With HSE06, we obtain for Cs₂SrCaCl₆ (space group Fm3̄m) a calculated smallest direct gap of 6.489 eV. Calculations on GeSi₃ (space group P2/m) (-1% equibiaxial strain in (010)) with Tersoff (force field) yield an E(ε) − E(0) of 2.479 meV per atom and a mean in-plane normal stress in the tension-positive convention of -1.948 GPa.